{"formula": "Cs2In2TeS3", "sg": "C2/c", "xc": "Meep, on r2SCAN+rVV10 with the gap of HSE06", "wire-grid extinction ratio at 193 nm [dB]": 33.6, "wire-grid transmittance at 193 nm [%]": 25}